According to optB88-vdW//rev-vdW-DF2, RuI* → Ru* + I* on Ru(0001) (remark: the same calculation in rev-vdW-DF2 missed its lab check; a pose with a barely broken bond is lower; an earlier saddle may be higher) has an activation barrier relative to the adsorbed reactant of 0.04 eV.

At the RPBE//rev-vdW-DF2 level, the reaction MoCp(CO)2(NO)* → MoCp(CO)2* + NO* on Mo(110) precovered with 11.4 H per nm² (simulation cell of 1.75 nm² in the surface plane) (remark: an adsorbed state may be short-lived; only an estimate, as no saddle converged) shows an activation barrier relative to the adsorbed reactant of 0.69 eV.